Calculated properties

According to HSE, SrRh$_{2}$(P$_{2}$O$_{7}$)$_{2}$ [#2] has a high-frequency dielectric constant of 3.31, a real part of the refractive index of 1.82, a birefringence Δn of 0.087, a sub-bandgap reflectance of 0.085 and an electronic dipole polarizability of 26.2 Å³ per formula unit.